Calculated properties

Within TASK, an O dangling bond (backed by one Ge) near the interface of GeO2 on Ge(001) (5.0 Å into the amorphous GeO2 from interface 2) (remark: one site in one model; shallow levels aren't counted) is found to have a charge state of lowest formation energy over the whole Ge band gap of -1 e.

a Ge dangling-bond site (backing atoms Ge, Ge, O) with incorporated chlorine in the vicinity of the interface of HfO<sub>2</sub> with (001)-oriented Ge (0.3 Å into the Ge from interface 2, the lower (001) face of Ge against HfO2) was studied in HISS (remark: one site in one model; shallow levels aren't counted; a lower structure may be missing), where its charge state of lowest formation energy over the whole Ge band gap equals 0.00 e.